We ran r²SCAN+rVV10 on two adjacent substitutional C atoms on S sites within the same S layer of suspended single-layer 2H-WS₂ (remark: not checked against measurements) and found that its binding energy (positive if they attract) (between neutral defects) is 0.04 eV.
We ran PBEsol on an Alᵢ center in AlPd (P2₁3) (remark: not checked against measurements; its lowest form is Al on Pd's site plus Pd interstitial) and found that its binding energy (positive if they attract) (Al on Pd's site and Pd interstitial) is 1.24 eV.
We ran HSE06 on Te on Se's site beside a vacancy of Se across the layer in free-standing monolayer 2H-WSe₂ (remark: not checked against measurements) and found that its binding energy (positive if they attract) (between neutral defects) is -0.08 eV.
We ran r²SCAN+rVV10 on Sn on B's site beside O on N's site in free-standing monolayer h-BN (remark: depends on the cell's size; not checked against measurements) and found that its binding energy (positive if they attract) (between neutral defects) is 5.11 eV.